DFT results

With TASK, we obtain for a V_O–NH complex near the m-HfO2(001)/a-SiO2 interface (0.2 Å from interface 1, on the monoclinic HfO2 side) (remark: one site in one model; a metastable level in HSE06; the same calculation in HSE06 missed its lab check) a trap level Et(+1/0) above EV of monoclinic HfO2 of 0.06 eV.